Simulation summary

## N-doped Σ3 (110) twist grain boundary of bcc Mo, interstitial, 2.37 solute atoms per nm²
DFT (r2SCAN) results
shortest N-Mo distance: 2.02 Å
Bader charge of the N solute: -1.55 e
expansion normal to the boundary, relative to the clean one: 0.11 Å